{"compound": "A15 Zr3Sn", "method": "DFT-LDA", "density of states within about 0.2 eV of the Fermi energy [states/eV per atom]": 1.364}
{"compound": "orthorhombic TaMo2", "space_group": "Cmcm", "method": "optB88-vdW", "density of states within about 0.2 eV of the Fermi energy [states/eV per atom]": 0.482}
{"compound": "orthorhombic BaSrZn4", "space_group": "Immm", "method": "r2SCAN+rVV10", "density of states within about 0.2 eV of the Fermi energy [states/eV per atom]": 0.716}
{"compound": "Zr2AgIn", "space_group": "Cmmm", "method": "DFT-LDA", "density of states within about 0.2 eV of the Fermi energy [states/eV per atom]": 0.834, "mean Fermi speed [10⁵ m/s]": 4.598}
{"compound": "HfZrCS", "space_group": "P63mc", "method": "DFT-LDA", "density of states within about 0.2 eV of the Fermi energy [states/eV per atom]": 0.203}
{"compound": "Y2Sc6O", "space_group": "Fm-3m", "method": "DFT-LDA", "density of states within about 0.2 eV of the Fermi energy [states/eV per atom]": 1.441}
{"compound": "hexagonal Ni2Ge", "space_group": "P63/mmc", "method": "DFT (PBEsol)", "density of states within about 0.2 eV of the Fermi energy [states/eV per atom]": 0.606}
{"compound": "trigonal Si3Ge2Sn", "space_group": "P3m1", "method": "DFT-LDA", "density of states within about 0.2 eV of the Fermi energy [states/eV per atom]": 0.067}
{"compound": "orthorhombic HfRhNiCu", "space_group": "Pmmm", "method": "WC", "density of states within about 0.2 eV of the Fermi energy [states/eV per atom]": 0.296, "mean Fermi speed [10⁵ m/s]": 2.879}
{"compound": "Mn3Al", "space_group": "Fm-3m", "method": "DFT-LDA", "remark": "not the ground state", "density of states within about 0.2 eV of the Fermi energy [states/eV per atom]": 1.735, "mean Fermi speed [10⁵ m/s]": 1.369, "DOS spin polarization near E_F [%]": 21.41, "maximum site-projected spin moment [μ_B]": 1.108}
{"compound": "rhombohedral Co2NiGe2", "space_group": "R3m", "method": "optPBE-vdW", "density of states within about 0.2 eV of the Fermi energy [states/eV per atom]": 0.522}
{"compound": "rhombohedral CaCrF6", "space_group": "R-3m", "system": "on the lattice of SrCrF6", "method": "DFT (r2SCAN)", "remark": "doubtful: the run may have ended in a false, metastable or unconverged electronic or spin state", "density of states within about 0.2 eV of the Fermi energy [states/eV per atom]": 0.591}
{"compound": "trigonal Zr2VSe3Te3", "space_group": "P3m1", "method": "hybrid DFT (HSE06)", "density of states within about 0.2 eV of the Fermi energy [states/eV per atom]": 0.166, "DOS spin polarization near E_F [%]": 29.07, "maximum site-projected spin moment [μ_B]": 1.989}
{"compound": "tetragonal Fe2PtPd", "space_group": "P4/mmm", "system": "+2.4% biaxial strain in the (001) plane", "method": "TPSS", "density of states within about 0.2 eV of the Fermi energy [states/eV per atom]": 0.742, "mean Fermi speed [10⁵ m/s]": 3.981, "DOS spin polarization near E_F [%]": -65.07, "maximum site-projected spin moment [μ_B]": 3.048}
{"compound": "trigonal Pt3Pd2", "space_group": "P-3m1", "method": "AM05", "density of states within about 0.2 eV of the Fermi energy [states/eV per atom]": 1.862}
{"compound": "cubic RuPtGaAl", "space_group": "F-43m", "method": "N12", "density of states within about 0.2 eV of the Fermi energy [states/eV per atom]": 0.379, "mean Fermi speed [10⁵ m/s]": 4.268, "Hill shear modulus [GPa]": 62.35, "modulus of elasticity (Hill average) [GPa]": 170.2, "c11 [GPa]": 260.7, "c12 [GPa]": 183.7}
{"compound": "rhombohedral Hf2WAl3", "space_group": "R-3m", "method": "AM05", "density of states within about 0.2 eV of the Fermi energy [states/eV per atom]": 0.654}
{"compound": "orthorhombic BaAsF", "space_group": "Cmcm", "system": "+2% biaxial strain in the (001) plane, other dimensions held", "method": "r2SCAN+SOC", "remark": "doubtful", "density of states within about 0.2 eV of the Fermi energy [states/eV per atom]": 0.171}
{"compound": "tetragonal CaPd2Ag4", "space_group": "I4/mmm", "method": "SOGGA", "density of states within about 0.2 eV of the Fermi energy [states/eV per atom]": 0.329, "Hill shear modulus [GPa]": 35.27, "modulus of elasticity (Hill average) [GPa]": 95.79, "c11 [GPa]": 146.7, "c12 [GPa]": 112.2, "c13 [GPa]": 73.13}
{"compound": "rutile-type IrO2", "system": "+2% uniaxial strain along [100], other dimensions held", "method": "WC", "density of states within about 0.2 eV of the Fermi energy [states/eV per atom]": 0.501}
{"compound": "orthorhombic BaPdAgSnGe", "space_group": "Imm2", "method": "hybrid DFT (HSE06)", "density of states within about 0.2 eV of the Fermi energy [states/eV per atom]": 0.418}
{"compound": "tetragonal TaTiSi", "space_group": "I4/mmm", "method": "optB88-vdW", "density of states within about 0.2 eV of the Fermi energy [states/eV per atom]": 0.608}
{"compound": "ZnLa2N2", "space_group": "I4/mmm", "system": "on the lattice of MgLa2N2", "method": "DFT (PBEsol)", "density of states within about 0.2 eV of the Fermi energy [states/eV per atom]": 0.310, "direction-averaged Drude plasma frequency [eV]": 3.707, "ab-plane unscreened plasma frequency [eV]": 2.947, "c-axis Drude plasma frequency [eV]": 4.884, "orientation-averaged ρλ product [10⁻¹⁶ Ω m²]": 21.80, "resistivity–mean free path product in the basal plane [10⁻¹⁶ Ω m²]": 30.69}
{"compound": "trigonal CoNiCuAl2", "space_group": "P3m1", "system": "+4.5% shear strain between [0001] and [1-100]", "method": "rSCAN", "density of states within about 0.2 eV of the Fermi energy [states/eV per atom]": 0.541}